Simulation summary

MgCu₂SiSe₄ (Pmn2₁) by DFT-PBEsol -> hole effective mass m_h* harmonically averaged over directions 0.370 m_0